Computed values

[r²SCAN+rVV10] α-cristobalite SiO2(101) with 4.9 NH2 per nm², band of the rock of NH2 bonded to Si (mixed with the Si-N stretch of NH2 bonded to Si; motion of the slab's own bonds; 8 modes per cell) at the reacting site before the step N-H* + HfCl4 → N-HfCl3* + HCl, 1.6 nm² cell (remark: such values missed their lab check in r2SCAN+rVV10; one of several forms of this termination): mean harmonic wavenumber weighted by IR intensity = 910 cm^-1, harmonic vibrational frequency upon H-to-D isotopic substitution = 757 cm^-1
[transition-state theory on r²SCAN+rVV10] a-Al2O3 slab with 7.2 surface OH per nm², reaction [C2H5O]* + HfCl4 → Cl* + [C2H5O]HfCl3 at a full inhibitor layer of ethanol (bound by EtOH + OH* → C2H5O* + H2O; 5.4 per nm²), less one molecule per cell,, 1.11 nm² cell, gas at 10 Pa (remark: not checked against measurements; from a constrained structure, not a true saddle; one patch of a glass that a learned potential made; the products lie above the transition state; the slab has a lower form; with estimated vibrations): lg(A/s⁻¹) for the forward reaction of the adsorbed reactant, T = 250 °C = 13.1, decadic logarithm of the rate coefficient in s⁻¹ for reaction out of the adsorbed state at 250 °C = 2.5
[r²SCAN+rVV10] tetragonal (P42/nmc) HfO2 doped with W on 6.25% of the cation sites and charge-compensating vacancies on 3.12% of the cation sites, stress-free, one quasi-random Hf29W2O64 cell (remark: not checked against measurements; the tetragonal cell is distorted, and is tetragonal only on average): computed band gap (counting any defect levels) = 3.2 eV
[transition-state theory on optB88-vdW//r²SCAN+rVV10] bare Cu(111) surface, tetrakis(dimethylamido)hafnium adsorbed on a full inhibitor layer of butyl(dimethylamino)dimethylsilane (bound by SiMe2(nBu)(NMe2) → SiC8H20N* + ½ H2; 1.3 per nm²), less one molecule per cell,, 1.48 nm² cell (remark: not checked against measurements; with estimated vibrations): Arrhenius activation energy for molecular desorption (250 °C) = 1.28 eV, log10 of the first-order rate constant for molecular desorption in s⁻¹ at 150 °C = 7.0, log10 of the first-order rate constant for molecular desorption in s⁻¹ at 250 °C = 10.0, log10 of the first-order rate constant for molecular desorption in s⁻¹ at 350 °C = 11.9
[LAK on r²SCAN geometries] low-density a-InGaZnO4 (ρ = 5.53 g/cm³), O atom (neighbours Ga at 1.89 Å (which has 4 O), Ga at 1.90 Å (4 O), Ga at 1.97 Å (4 O); 3.83 Å from the defect) at an O vacancy (charge +2; the missing O was bonded to 2 In and 1 Ga; nearest metals In at 2.5 Å, Ga at 3.0 Å, In at 3.0 Å, Zn at 3.1 Å and In at 3.3 Å) (remark: such values missed their lab check; a learned potential made the glass): ¹⁷O quadrupole coupling C_Q (eQV_zz/h) = 5.55 MHz, EFG asymmetry parameter η = 0.08
[DFT (PBEsol)] Cl segregated to the coincidence interface between Ir(111) and TiN(001), one solute atom per 1.02 nm², matched at 16:11 surface cells, rotated by 4.3°, TiN strained by 3.6% and 0.3% (remark: the same calculation in r2SCAN missed its lab check; an idealized interface, with no sites tried inside the TiN): change in Griffith work of interfacial separation per solute atom (Rice-Wang, negative if embrittling), solute on the iridium fracture surface = -3.76 eV
[ωB97X-D3(BJ)] gaseous InMe2Et⁻, doublet, anion of: ethyldimethylindium: center-to-ligand In-C separation = 2.233 Å, narrowest C–In–C angle = 107 degrees, largest carbon–indium–carbon bond angle = 108 degrees
[a collision-limit estimate on ωB97M-V//PBE0-D3(BJ)] the gas-phase reaction TaCl4Br → TaCl3Br + Cl (remark: not checked against measurements): log10(k∞,max/s⁻¹) at 200 °C = -19.7, log10(k∞,max/s⁻¹) at 300 °C = -13.2, log10(k∞,max/s⁻¹) at 400 °C = -8.7